Calculated properties

r2SCAN+rVV10 gives wurtzite ZnO with Na on 8.33% of the cation sites and Ga on 8.33% of the cation sites (stress-free, one quasi-random Zn40Na4Ga4O48 cell) (remark: not checked against measurements) a κ⊥ (static, perpendicular to c, fixed strain) of 8.76 and a κ33 (static, fixed strain) of 9.68.
transition-state theory on r2SCAN+rVV10 predicts that the reaction Cl* + H* → HCl(g) (recombinative desorption) at the two atoms of one dimer (Si-Cl and Si-H) on strained Si₀.₇₅Ge₀.₂₅(001)-(2×1):H, lattice-matched in plane to Si (−1.0%), with the reaction site excluded from the H coverage (2.36 nm² supercell) (remark: this method missed its lab check on barriers; one random arrangement of the alloy; the products lie above the transition state; the saddle may be that of another motion) has a log10 of the rate constant in s⁻¹ at 400 °C of -6.3, a log10 of the rate constant in s⁻¹ at 600 °C of -1.4, a log10 of the rate constant in s⁻¹ at 800 °C of 1.7 and a log10 of the rate constant in s⁻¹ at 1000 °C of 3.7.
DD-r2SCAN gives a Mg–Sn defect pair (MgSi–SnSi) in alpha-quartz SiO₂ (M_tot = 2 μ_B at q = +2, M_tot = 1 μ_B at q = +1, metastable state at q = +1) (remark: it has rearranged away from the named sites; the same atoms are lower as another defect) a trap level Et − Ev (+/2+) of 2.17 eV and a trap depth Ec − Et (+/2+) of 8.41 eV.
RPBE//rev-vdW-DF2 gives adsorbed HCl on Rh(111) with preadsorbed I at 6.0 atoms/nm² (supercell area of 1.01 nm²) (remark: the same calculation in rev-vdW-DF2 missed its lab check on clean surfaces; it binds differently on the clean surface) an E_ads − E_ads(clean surface), positive if weaker of -0.05 eV.
RPBE//rev-vdW-DF2 predicts that the reaction SiBrCl2* → SiCl2* + Br* on Si-terminated tetragonal WSi2(112) (remark: not checked against measurements) has a reaction energy at infinite separation of the adsorbed species of -0.25 eV.
DFT-r2SCAN gives an O atom (bonded to 3 Ga; 2.56 Å from the defect) at an O vacancy holding two H (charge 0; as two H on metals; the missing O was bonded to 1 In and 3 Ga; nearest metals Ga at 2.1 Å, Ga at 2.1 Å, In at 2.3 Å, Ga at 2.8 Å and In at 3.5 Å) in amorphous In-Ga oxide (In:Ga = 1:5) (remark: not checked against measurements; a learned potential made the glass; with the core hole its sign may differ) a ΔEB(O 1s, initial state) with respect to the pristine-film O average of 0.16 eV and an O 1s binding energy shift without final-state effects, relative to the same atom in the absence of the defect of -0.18 eV.
B2GP-PLYP-D3(BJ)//ωB97X-D3(BJ) predicts that the gas-phase dissociative ionization e⁻ + SbFBr → SbBr⁺ + F + 2 e⁻ (remark: not checked against measurements) has a thermochemical threshold at 0 K of 12.46 eV.
r2SCAN+rVV10 predicts that an inhibitor layer of iodoethane (bound by EtI → C2H5* + I*) on bare Cu(111) (1.48 nm² cell) (remark: this method missed its lab check on layers' densities and losses) has a differential reaction energy per molecule between coverages of 0 and 0.7 nm⁻² of -1.86 eV, a differential reaction energy per molecule between coverages of 0.7 and 1.3 nm⁻² of -1.90 eV, a differential reaction energy per molecule between coverages of 1.3 and 2 nm⁻² of -1.93 eV, a differential reaction energy per molecule between coverages of 2 and 2.7 nm⁻² of -1.98 eV and a differential reaction energy per molecule between coverages of 2.7 and 3.4 nm⁻² of -0.49 eV.
DFT-r2SCAN gives Ti_Ru at the (111) CTB in Ru (Fm3̄m) (remark: this method missed its lab check) a change in fault energy per 1% of sites, estimated for a dilute random solid solution of -7.1 mJ/m².
ωB97M(2)//PBE0-D3(BJ) predicts that the gas-phase reaction SnMe3(NHiPr) → SnHMe3 + HN=CMe2 (remark: not checked against measurements) has a ΔH‡ (298 K), one step of 237.7 kJ/mol.
optB88-vdW//rev-vdW-DF2 gives AlH(CH₃)I* dissociation into AlHI* and CH₃* on the Al/Sc-terminated Al₃Sc(111) surface (remark: the same calculation in rev-vdW-DF2 missed its lab check) a barrier height from the adsorbed reactant to the transition state of 0.82 eV and a transition-state energy referenced to the vapor-phase reactant of -1.09 eV.
DFT-r2SCAN gives an O atom (bonded to 1 In and 2 Ga at 1.83 to 2.17 Å) in a-In-Ga-O (cation ratio In:Ga = 1:2) (quenched, defect-free, sample ID 2) (remark: such values missed their lab check; a learned potential made the glass) a NQCC C_Q for ¹⁷O of 4.93 MHz and an electric field gradient asymmetry parameter of 0.59.
rev-vdW-DF2 with HSE06 band edges gives an As interstitial defect (Asᵢ) in rutile SnO₂ (P4₂/mnm) (chemical potentials referenced to the elemental phases) (remark: a lower state may be missing; an unsure finite-size correction; the guest may have taken a host atom's site; not checked against measurements) a defect formation energy with EF halfway between the VBM and CBM of 1.30 eV and a most stable charge state with the Fermi level at midgap of 3 e.
HSE06 ΔSCF on r2SCAN geometries predicts that a Ga atom (neighbours O at 1.95, 1.96, 1.97, 2.01 and 2.05 Å; H at 1.81 Å; nearest metal In at 3.12 Å; 1.81 Å from the defect) at interstitial H (charge -1; as H on metal; nearest metals Ga at 1.8 Å, In at 1.8 Å, In at 2.9 Å, Ga at 3.0 Å and Ga at 3.3 Å) in a-In-Ga-O (cation ratio In:Ga = 2:1) (remark: not checked against measurements; a learned potential made the glass; usually not the lowest form at this charge; without the cell's charged background, about 0.2 eV higher per unit of positive charge) has a Ga 2p core-level shift (CLS) from the mean Ga binding energy in the pristine film of -0.60 eV.
ωB97M-V//ωB97X-D3(BJ) gives the gas-phase ion-pair formation e⁻ + SiF2(OSiMe3) → SiF2⁻ + OSiMe3⁺ (rearranged) + e⁻ (remark: not checked against measurements) a thermochemical threshold at 0 K of 9.23 eV.
HSE06-D3(BJ)//r2SCAN+rVV10 predicts that an inhibitor layer of 1,2,4-triazole (bound by triazole + NH2* → C2H2N3* + NH3) on amorphous Si₃N₄ surface with 4.3 NH₂ nm⁻² and 4.3 NH nm⁻² (surface cell area 1.16 nm²) (remark: r2SCAN+rVV10 missed its lab check on layers' densities and losses; one patch of a glass that a learned potential made; the slab has a lower form; this layer may not form) has a differential reaction energy per molecule between coverages of 0 and 0.9 nm⁻² of -0.56 eV, a differential reaction energy per molecule between coverages of 0.9 and 1.7 nm⁻² of -0.41 eV, a differential reaction energy per molecule between coverages of 1.7 and 2.6 nm⁻² of -0.12 eV, a differential reaction energy per molecule between coverages of 2.6 and 3.4 nm⁻² of 0.02 eV and a differential reaction energy per molecule between coverages of 3.4 and 4.3 nm⁻² of 0.18 eV.
PBEsol ΔSCF on r2SCAN geometries gives an O atom (bonded to 3 Hf at 2.00 to 2.10 Å; 3.4 Å into the amorphous HfO2 from the electrode's outer plane) in a stack of amorphous HfO₂ MIM capacitor with Pt(111) electrodes (remark: atoms' shifts narrowly missed their lab check; one small model of the interface; the stack has a lower, rebuilt form; the shift's zero is unsure by a few tenths of an eV) an O 1s binding energy shift relative to the average in amorphous HfO₂ at 3 to 5.5 Å from the metal of -0.23 eV, an initial-state term of ΔEB(O 1s) relative to the mean EB at 3–5.5 Å from the metal in the a-HfO₂ of -0.22 eV and a final-state screening component of the O 1s XPS shift relative to the mean line 3–5.5 Å into the amorphous HfO₂ from the metal of -0.01 eV.
DFT-HSE06 gives a regular Ga-O bond near the interface of amorphous HfO2 on amorphous InGa3Zn2O8 (1.6 Å into the amorphous InGa3Zn2O8 from interface 2, total charge 0, reaction: Ga-O + H2O → Ga-OH + H-O) (remark: one path at one site in one model; not checked against measurements) an energy of the initial state with respect to the neutral site plus free H₂O of -0.13 eV, a saddle-point energy relative to the neutral site and H₂O at infinite separation of 2.07 eV and an energy of the reaction-path end point relative to the neutral site and H₂O at infinite separation of 0.07 eV.
r2SCAN + Landauer transport gives the fluorite CoSi₂ Σ17 (1 5̄ 5)/(7̄ 1̄ 1) asymmetric 61.9° grain boundary doped with interstitial carbon (site at rank 2 of 107 in descending stability according to a machine-learned interatomic potential, solute atoms per area 0.99 nm⁻²) (remark: this method missed its lab check on pure metals' clean boundaries; may depend on the cell's size; may not be converged) a solute-induced increase in specific grain boundary resistance of -0.26 fΩ m², an area-specific resistance of 2.70 fΩ m², a R̄ (incident from (1 5̄ 5) grain) of 68.4 %, a R̄ (incident from (7̄ 1̄ 1) grain) of 68.1 % and a Landauer G/A of 0.2526 ×10¹⁵ S/m².
ωB97M-V//ωB97X-D3(BJ) predicts that the formation of the PBr⁺/H⁻ ion pair in electron collisions with free PHBr molecules (remark: not checked against measurements) has a thermochemical threshold at 0 K of 11.18 eV.
r2SCAN + spin-orbit coupling + Boltzmann transport with a constant relaxation time gives Au₃Cd₅ intermetallic (I4/mcm) (r2SCAN-optimized geometry) (remark: the same calculation in r2SCAN missed its lab check on Hall coefficients for a constant mean free path) a weak-field ordinary Hall coefficient at 295 K with the magnetic field along the a axis of -4.41 ×10⁻¹⁰ m³/C, a low-field ordinary Hall coefficient RH at 295 K for B ∥ c of -7.96 ×10⁻¹⁰ m³/C and an ordinary ⟨RH⟩ (295 K, B → 0, orientation average) of -5.59 ×10⁻¹⁰ m³/C.
r2SCAN+rVV10 gives the reaction RuCp2 → C10H9Ru* + H* (by C-H scission, with the H going to the surface's N; RuCp2 = bis(cyclopentadienyl)ruthenium) on TiN(100) (clean surface) (surface cell area 1.16 nm²) a d_H-N (new bond, product state) of 1.05 Å.
B2GP-PLYP-D3(BJ)//ωB97X-D3(BJ) predicts that the gas-phase ion-pair formation e⁻ + MoCpBr → MoBr⁺ + Cp⁻ + e⁻ (remark: not checked against measurements) has a thermochemical threshold at 0 K of 10.23 eV.
r2SCAN+rVV10 predicts that m-HfO₂(1̄11), initially bare, θ(HCl) = 5.3 nm⁻² (1.31 nm² supercell) (remark: a rebuilt layer, which a real surface needn't reach) has a broken backbonds per supercell of 5.